Computed values

Crystal & Symmetry & Case & Method & Remark & Result \\
\hline
diamond cubic Si & Fd-3m & interstitial Ru, neutral, 2 unpaired electrons & r²SCAN + T-matrix and Boltzmann transport & this method missed its lab check; leaves out scattering by the defect's spin or reorientation; rough, as it's largely extrapolated to long waves & k_L (300 K, defect conc. 1e21 cm⁻³) 22.9 W/m-K \\
α-Ga2O3 & R-3c & Cu on Ga's site, neutral, 2 unpaired electrons, 1e20 defects/cm³, averaged over directions & r²SCAN + T-matrix and Boltzmann transport & this method missed its lab check; leaves out scattering by the defect's spin or reorientation & lattice thermal conductivity at 300 K with defect scattering from the mass difference only 16.3 W/m-K; lattice thermal conductivity at 300 K with defect scattering from force-constant changes only 16.2 W/m-K \\
indium gallium zinc oxide (ZnInGaO4) & R3m & Pt at the Ga position (PtGa), ordered supercell, q = 0, 1 unpaired e⁻, 1×10²⁰ defects/cm³, averaged over all directions & r²SCAN + T-matrix and Boltzmann transport & this method missed its lab check; leaves out scattering by the defect's spin or reorientation; the real, disordered material conducts heat much less well & lattice thermal conductivity at 300 K with defect scattering from the mass difference only 20.3 W/m-K; lattice thermal conductivity at 300 K with defect scattering from force-constant changes only 18.2 W/m-K \\
diamond-cubic germanium & Fd-3m & substitutional Te impurity (TeGe), q = +1, 1 unpaired spin, defect density 1e20 cm⁻³, without phonon-carrier scattering & HSE06 (partly with r²SCAN force constants) + T-matrix and Boltzmann transport & the same calculation in r2SCAN missed its lab check on dopants that give free carriers; leaves out scattering by the defect's spin or reorientation; from a small supercell, whose images affect the defect strongly & lattice thermal conductivity at 300 K with a boundary scattering length of 20 nm 6.91 W/m-K; lattice thermal conductivity at 300 K with a boundary scattering length of 100 nm 13.0 W/m-K; lattice thermal conductivity at 300 K with a boundary scattering length of 1000 nm 21.4 W/m-K \\
bixbyite In2O3 & Ia-3 & interstitial C, charge +4, no free-carrier scattering, 1e20 defects/cm³ & PBEsol (partly with r²SCAN force constants) + T-matrix and Boltzmann transport & the same calculation in r2SCAN missed its lab check on dopants that give free carriers; the defect's scattering is probably a little low & κ_lat at 300 K with defect-induced IFC changes alone (defect mass set to zero) 8.15 W/m-K \\
AlSb & F-43m & Mn on Al's site, charge -1, 5 unpaired electrons, no free-carrier scattering & r²SCAN + T-matrix and Boltzmann transport & this method missed its lab check on dopants that give free carriers; the defect's scattering is probably a little low; leaves out scattering by the defect's spin or reorientation & lattice heat conductivity for 1 × 10¹⁷ defects per cubic centimetre at 300 K 62.7 W/m-K; lattice thermal conductivity at 300 K for a defect concentration of 1 × 10¹⁸ cm⁻³ 61.7 W/m-K; phonon contribution to the thermal conductivity at 300 K with 1 × 10¹⁹ defects per cm³ 54.3 W/m-K; 300 K lattice thermal conductivity at a defect density of 1E20 cm-3 31.7 W/m-K; k_L (300 K, defect conc. 1e21 cm⁻³) 12.3 W/m-K \\
monoclinic hafnia & - & As at the O position (AsO), O site with CN = 3, charge q = +5, As off-site after optimization, akin to a close interstitial–vacancy pair, carrier scattering excluded, defect conc. 1E20/cm³, unit cell with a < b < c & r²SCAN + T-matrix and Boltzmann transport & this method missed its lab check on dopants that give free carriers; the defect's scattering is probably a little low; the host's anharmonic force constants fit less well than usual & a-axis phonon thermal conductivity at 300 K 8.60 W/m-K; κ_L along b at 300 K 9.05 W/m-K; lattice thermal conductivity perpendicular to the ab plane at 300 K 7.53 W/m-K \\
B4 zinc oxide & - & Rh at the Zn position (RhZn), neutral charge state, spin moment 3 μ_B, defect density 1×10²⁰ cm⁻³, orientationally averaged & PBEsol (partly with r²SCAN force constants) + T-matrix and Boltzmann transport & the same calculation in r2SCAN missed its lab check; leaves out scattering by the defect's spin or reorientation & lattice thermal conductivity at 300 K with a boundary scattering length of 20 nm 8.89 W/m-K; lattice thermal conductivity at 300 K with a boundary scattering length of 100 nm 15.4 W/m-K; lattice thermal conductivity at 300 K with a boundary scattering length of 1000 nm 22.0 W/m-K \\
wurtzite BeO & P63mc & As on O's site, neutral, 1 unpaired electron, 1e20 defects/cm³ & r²SCAN + T-matrix and Boltzmann transport & this method missed its lab check; leaves out scattering by the defect's spin or reorientation & lattice thermal conductivity perpendicular to the c axis at 300 K 109 W/m-K; κ_ph(300 K) along c 124 W/m-K \\
α-gallium nitride & - & Ce at the Ga position (CeGa), defect charge +1, conc. 1E20 cm-3, w/o free-carrier scattering, directional avg. & PBEsol (partly with r²SCAN force constants) + T-matrix and Boltzmann transport & the same calculation in r2SCAN missed its lab check on dopants that give free carriers & lattice thermal conductivity at 300 K with defect scattering from the mass difference only 137 W/m-K \\
beta-silicon carbide & - & Au at the C position (AuC), q = +1, defect density 1×10²⁰ cm⁻³, without phonon-carrier scattering & HSE06 (partly with r²SCAN force constants) + T-matrix and Boltzmann transport & the same calculation in r2SCAN missed its lab check on dopants that give free carriers; rough, as its electronic state depends on the k-points; the force constants are rough & lattice thermal conductivity at 300 K with defect scattering from the mass difference only 167 W/m-K \\
rutile tin dioxide & - & interstitial Fe (Fe_i), q = +2, S = 4/2, without phonon–carrier scattering, n_def = 1×10²⁰ cm⁻³ & HSE06 (partly with r²SCAN force constants) + T-matrix and Boltzmann transport & the same calculation in r2SCAN missed its lab check on dopants that give free carriers; the defect's scattering is probably a little low; leaves out scattering by the defect's spin or reorientation & lattice thermal conductivity perpendicular to the c axis at 300 K 26.2 W/m-K; κ_ph(300 K) along c 42.5 W/m-K \\
alpha-aluminum oxide & - & interstitial P (P_i), defect charge -1, conc. 1E20 cm-3, w/o free-carrier scattering, directional avg. & r²SCAN + T-matrix and Boltzmann transport & this method missed its lab check on dopants that give free carriers; the defect's scattering is probably a little low & lattice thermal conductivity at 300 K with a boundary scattering length of 20 nm 9.45 W/m-K; lattice thermal conductivity at 300 K with a boundary scattering length of 100 nm 13.8 W/m-K; lattice thermal conductivity at 300 K with a boundary scattering length of 1000 nm 19.9 W/m-K \\
zinc-blende GeSi & - & interstitial P (P_i), ordered host, defect in charge state -1, excluding free-carrier scattering & r²SCAN + T-matrix and Boltzmann transport & this method missed its lab check on dopants that give free carriers; the real, disordered material conducts heat much less well & lattice heat conductivity for 1 × 10¹⁷ defects per cubic centimetre at 300 K 126 W/m-K; lattice thermal conductivity at 300 K for a defect concentration of 1 × 10¹⁸ cm⁻³ 116 W/m-K; phonon contribution to the thermal conductivity at 300 K with 1 × 10¹⁹ defects per cm³ 79.5 W/m-K; 300 K lattice thermal conductivity at a defect density of 1E20 cm-3 29.9 W/m-K \\